Computed values

electron-impact cracking of CF3COOH gas to CF3CO⁺ + OH + 2e⁻, parent molecule: trifluoroacetic acid by r2SCAN-D4//ωB97X-D3(BJ) → thermochemical threshold energy at 0 K 13.29 eV
gas-phase dissociative ionization e⁻ + GaMe3(OH2) → GaMe2(OH2) + CH3⁺ + 2 e⁻ by r2SCAN-D4//ωB97X-D3(BJ) (remark: not checked against measurements) → thermochemical threshold energy at 0 K 13.21 eV
Cl⁻ + NiO⁺ ion-pair channel of gas-phase NiOCl under electron impact by PBE0-D3(BJ)//ωB97X-D3(BJ) (remark: not checked against measurements) → thermochemical threshold energy at 0 K 9.24 eV
gas-phase dissociative electron attachment e⁻ + HfCl3(OPh) → HfCl2(OPh) + Cl⁻ by ωB97M-V//ωB97X-D3(BJ) (remark: not checked against measurements) → thermochemical threshold energy at 0 K 1.71 eV
the gas-phase dissociative ionization e⁻ + GaMe2(NH2) → GaMe2⁺ + NH2 + 2 e⁻ by r2SCAN-D4//ωB97X-D3(BJ) (remark: not checked against measurements) → thermochemical threshold energy at 0 K 9.78 eV
gas-phase dissociative ionization e⁻ + Ta(NEt)Cl3 → TaCl3 + NEt⁺ (rearranged) + 2 e⁻ by PBE0-D3(BJ)//ωB97X-D3(BJ) (remark: not checked against measurements; a ground state's spin is unsure) → thermochemical threshold energy at 0 K 12.96 eV
O⁻ + W(NH2)⁺ ion-pair channel of gas-phase WO(NH2) under electron impact by B2GP-PLYP-D3(BJ)//ωB97X-D3(BJ) (remark: not checked against measurements) → thermochemical threshold energy at 0 K 12.99 eV
I⁺ fragment ion production via e⁻ + RuO2I → RuO2 + I⁺ + 2e⁻ in the gas phase by ωB97M-V//ωB97X-D3(BJ) (remark: not checked against measurements; includes a large, rough spin-orbit shift) → thermochemical threshold energy at 0 K 12.20 eV
dissociative attachment process e + Zr(O)H2 → H⁻ + Zr(O)H in the gas phase by CCSD(T)//ωB97X-D3(BJ) (remark: not checked against measurements; some of this molecule's thresholds have a large triples correction) → thermochemical threshold energy at 0 K 2.27 eV
the gas-phase ion-pair formation e⁻ + HfF4(NHMe2) → HfF4⁻ + HNMe2⁺ + e⁻ by r2SCAN-D4//ωB97X-D3(BJ) (remark: not checked against measurements) → thermochemical threshold energy at 0 K 8.69 eV
the gas-phase ion-pair formation e⁻ + SnH2Et → SnH2⁻ + C2H5⁺ + e⁻ by CCSD(T)//ωB97X-D3(BJ) (remark: not checked against measurements) → thermochemical threshold energy at 0 K 8.47 eV
electron-impact cracking of SeH(CF3) gas to Se(CF3)⁺ + H + 2e⁻ by r2SCAN-D4//ωB97X-D3(BJ) (remark: not checked against measurements) → thermochemical threshold energy at 0 K 13.14 eV
NH2⁺ + SiCl2(NH2) + 2e⁻ fragmentation channel of gas-phase SiCl2(NH2)2 under electron impact by r2SCAN-D4//ωB97X-D3(BJ) (remark: not checked against measurements) → thermochemical threshold energy at 0 K 15.52 eV
gas-phase dissociative ionization e⁻ + MgCl(OiPr) → MgCl + OiPr⁺ (rearranged) + 2 e⁻ by r2SCAN-D4//ωB97X-D3(BJ) (remark: not checked against measurements) → thermochemical threshold energy at 0 K 9.53 eV
ZnBr⁻ + Br dissociation channel of electron attachment to an isolated ZnBr2 molecule by r2SCAN-D4//ωB97X-D3(BJ) (remark: not checked against measurements) → thermochemical threshold energy at 0 K 1.71 eV
reaction WF4(NH2)(g) + e⁻ → WF4⁻(g) + NH2(g) by r2SCAN-D4//ωB97X-D3(BJ) (remark: not checked against measurements) → thermochemical threshold energy at 0 K 1.76 eV